Calculated properties

r2SCAN+rVV10 gives NaBiS2 [P4/nmm] a ΔEf of -0.82 eV/atom.

DFT-HSE06 gives InTiTaO6 [Pc] a ΔEf of -2.68 eV/atom.

r2SCAN+rVV10 predicts that BaPb2Sb2 [R-3m] has a ΔEf of -0.60 eV/atom.

HSE06+D3 predicts that InGaTe2 [Pm] has a ΔEf of -0.37 eV/atom.

r2SCAN+D4 predicts that Nb2PtSe6 [C2/m] has a ΔEf of -0.82 eV/atom.

r2SCAN+rVV10 gives TiGaPo [P4/nmm] a ΔEf of -0.36 eV/atom.

DFT-r2SCAN predicts that CaScS2 [R-3m] has a ΔEf of -2.25 eV/atom.

r2SCAN+rVV10 predicts that VO2(ClO2) [P2_1] has a ΔEf of -1.31 eV/atom.

DFT-PBE gives CsAu2Bi2 [I4/mmm] a ΔEf of -0.18 eV/atom.

HSE06+D3 gives KLuZnS3 [Cmcm] a ΔEf of -1.72 eV/atom.

In the lab, B4C (R-3m) shows a formation enthalpy of -17.1 kcal/mol, or -0.148 eV/atom (298 K). DFT-r2SCAN gives B4C [Cm] a ΔEf of -0.13 eV/atom.

Experimentally, TiB2 (P6/mmm) has a formation enthalpy of -71 kcal/mol (C32, hexagonal). DFT-r2SCAN gives hexagonal TiB2 a ΔEf of -1.12 eV/atom.

DFT-r2SCAN predicts that KPt2N [P4/mmm] has a ΔEf of 0.09 eV/atom.

DFT-r2SCAN gives Ce4MgRh6Ge6 [Im-3m] a ΔEf of -0.92 eV/atom.

DFT-r2SCAN predicts that BaMgPt2 [I4/mcm] has a ΔEf of -0.48 eV/atom.

In the lab, YPd (phase not stated) shows a formation enthalpy of -190 kJ/mol (298 K, high temperature calorimetry). DFT-r2SCAN predicts that CsCl-type YPd has a ΔEf of -0.89 eV/atom.